MgSrI₄ (P2/m) | r²SCAN+rVV10 shifted to the HSE06 gap | refractive index extrapolated to infinite wavelength 1.97 | electronic dielectric constant 3.89 | n(589 nm) 2.03 | Δn (long-wavelength limit) 0.037 | birefringence at 589 nm 0.043 | V-number 23
GaHfPt₂ (Fm3̄m) | r²SCAN | volume-specific absorption cross-section σ_abs/V of a small sphere in H₂O (400–700 nm) 25 μm²/μm³ | volume-specific absorption cross-section σ_abs/V of a small sphere in H₂O (700–1350 nm) 4.1 μm²/μm³
AlNiY₂O₆ (P2₁/c) | r²SCAN+U | 4d orbital population per Y atom (occupied states) 1.2 | occupied Y 4d band center relative to the valence band maximum -3.05 eV | 3d orbital population per Ni atom (occupied states) 8.1 | occupied Ni 3d band center relative to the valence band maximum -3.42 eV | 3p orbital population per Al atom (occupied states) 0.6 | occupied Al 3p band center relative to the valence band maximum -4.07 eV
AlNiGd₃S₇ (P6₃) | r²SCAN shifted to the HSE06 gap | energy at which direct absorption first reaches 1 per micrometre 3.01 eV | calculated excess of the optical onset over the energy gap 0.11 eV | energy at which direct absorption first reaches 10 per micrometre 3.09 eV | optical absorption coefficient for vertical transitions at a wavelength of 589 nm 0.00 per μm | theoretical maximum power conversion efficiency of a 0.5 μm thick solar cell from direct absorption 4.3 %